## α-cristobalite SiO2(101) (4.9 single silanols per nm²) with adsorbed N2, adsorbed without dissociation, 0.61/nm²
r²SCAN+rVV10 results
shortest nonbonded distance from adsorbate N to surface H: 2.44 Å
largest change in N-N bond length on adsorption: 0.000 Å